Simulation summary

According to ωB97M-V//ωB97X-D3(BJ), the gas-phase dissociation ZrEtCl⁻ → ZrCl⁻ + C2H5 (remark: not checked against measurements) has a ΔE of dissociation at 0 K of 2.71 eV.
At the ωB97M-V//ωB97X-D3(BJ) level, the gas-phase dissociation InHBr⁻ → InBr + H⁻ (remark: not checked against measurements) shows a ΔE of dissociation at 0 K of 2.33 eV.
According to ωB97M-V//ωB97X-D3(BJ), the gas-phase dissociation SiF3(NHMe)⁺ → SiF2(NHMe)⁺ + F (remark: not checked against measurements) has a ΔE of dissociation at 0 K of 4.59 eV.
According to ωB97M-V//ωB97X-D3(BJ), the gas-phase dissociation GaMe2(NHMe)⁺ → GaMe(NHMe)⁺ + CH3 (remark: not checked against measurements) has a ΔE of dissociation at 0 K of 1.55 eV.
According to ωB97M-V//ωB97X-D3(BJ), the dissociation of gas-phase BaBr⁺ into Ba⁺ and Br (remark: not checked against measurements) has a ΔE of dissociation at 0 K of 4.21 eV.
According to ωB97M-V//ωB97X-D3(BJ), F atom loss from gas-phase Si(SiH3)F3⁻ to give Si(SiH3)F2⁻ (remark: not checked against measurements; the ion is at best metastable) has a ΔE of dissociation at 0 K of 4.75 eV.
According to ωB97M-V//ωB97X-D3(BJ), the gas-phase dissociation tBuF⁺ → CH3CF(CH2)CH3⁺ (rearranged) + H (parent molecule: tert-butyl fluoride) (remark: not checked against measurements) has a ΔE of dissociation at 0 K of 0.83 eV.
According to ωB97M-V//ωB97X-D3(BJ), the gas-phase dissociation Hf(NMe2)(OEt)⁻ → Hf(OEt) + NMe2⁻ (remark: not checked against measurements; more diffuse functions might bind the anion more) has a ΔE of dissociation at 0 K of 3.37 eV.
At the ωB97M-V//ωB97X-D3(BJ) level, the gas-phase dissociation Zr(OMe)4(NH3)⁺ → Zr(OMe)4⁺ + NH3 (remark: not checked against measurements) shows a ΔE of dissociation at 0 K of 1.43 eV.
At the ωB97M-V//ωB97X-D3(BJ) level, the gas-phase dissociation SiHMeCl⁻ → SiMeCl + H⁻ (remark: not checked against measurements) shows a ΔE of dissociation at 0 K of 3.24 eV.
According to ωB97M-V//ωB97X-D3(BJ), the gas-phase dissociation GaMe(vinyl)⁺ → Ga(vinyl)⁺ + CH3 (remark: not checked against measurements) has a ΔE of dissociation at 0 K of 3.30 eV.
According to ωB97M-V//ωB97X-D3(BJ), loss of PH3 from gas-phase InCl2(PH3)⁺ to form InCl2⁺ (remark: not checked against measurements) has a ΔE of dissociation at 0 K of 1.53 eV.
At the ωB97M-V//ωB97X-D3(BJ) level, the RuBr + O⁺ dissociation channel of isolated RuOBr⁺ (remark: not checked against measurements; a ground state's spin is unsure) shows a ΔE of dissociation at 0 K of 9.11 eV.
According to ωB97M-V//ωB97X-D3(BJ), the gas-phase dissociation AlMe(OSiMe3)⁺ (rearranged) → AlMe⁺ + OSiMe3 (remark: not checked against measurements) has a ΔE of dissociation at 0 K of 5.77 eV.
According to ωB97M-V//ωB97X-D3(BJ), the gas-phase dissociation TiCl3(OEt)⁺ → TiCl3⁺ + OEt (remark: not checked against measurements; a structure keeps a stray imaginary mode; the ion is at best metastable) has a ΔE of dissociation at 0 K of 2.64 eV.
At the ωB97M-V//ωB97X-D3(BJ) level, the gas-phase dissociation Sn(tBu)(NMe2)3⁻ → Sn(tBu)(NMe2)2 + NMe2⁻ (remark: not checked against measurements) shows a ΔE of dissociation at 0 K of 2.12 eV.
At the ωB97M-V//ωB97X-D3(BJ) level, PH2Cl⁺ → PHCl⁺ + H (gas phase) (remark: not checked against measurements) shows a ΔE of dissociation at 0 K of 2.56 eV.
At the ωB97M-V//ωB97X-D3(BJ) level, RhCl2(OH)⁺ → RhCl(OH)⁺ + Cl (gas phase) (remark: not checked against measurements) shows a ΔE of dissociation at 0 K of 2.10 eV.
At the ωB97M-V//ωB97X-D3(BJ) level, the dissociation of CuI⁺ in vacuum into a neutral copper atom and a singly charged iodine cation (remark: not checked against measurements; includes a large, rough spin-orbit shift) shows a ΔE of dissociation at 0 K of 4.36 eV.
According to ωB97M-V//ωB97X-D3(BJ), the gas-phase dissociation of the weakly bound complex SiCl3(NH3)⁻ into SiCl2(NH3) and Cl⁻ (remark: not checked against measurements) has a ΔE of dissociation at 0 K of 1.56 eV.
According to ωB97M-V//ωB97X-D3(BJ), the gas-phase dissociation ZnEtF⁺ → ZnEt + F⁺ (remark: not checked against measurements) has a ΔE of dissociation at 0 K of 13.12 eV.
At the ωB97M-V//ωB97X-D3(BJ) level, the gas-phase dissociation BMe(OiPr)⁺ → B(OiPr)⁺ + CH3 (remark: not checked against measurements) shows a ΔE of dissociation at 0 K of 5.62 eV.
According to ωB97M-V//ωB97X-D3(BJ), the gas-phase dissociation Si(nBu)Cl3⁺ → SiCl3 + nBu⁺ (rearranged) (remark: not checked against measurements) has a ΔE of dissociation at 0 K of 1.00 eV.
According to ωB97M-V//ωB97X-D3(BJ), the gas-phase dissociation AuMe(PF3)⁺ → Au(PF3) + CH3⁺ (remark: not checked against measurements) has a ΔE of dissociation at 0 K of 4.08 eV.